First-principles data

Compound, Symmetry, Case, Functional, "S (n_e = 10¹⁹ cm⁻³, T = 900 K, τ⁻¹ ∝ DOS) [uV/K]", Seebeck coefficient α at n_h = 10¹⁹ cm⁻³ and T = 900 K with relaxation time τ ∝ 1/DOS [uV/K]
Mg₅Bi₂Sb₈, No. 98, "temperature: 900, bands: hse06, doping: 19", "Boltzmann transport with scattering in proportion to the density of states (r2SCAN's bands fitted to HSE06's, with spin-orbit coupling)", -369, 427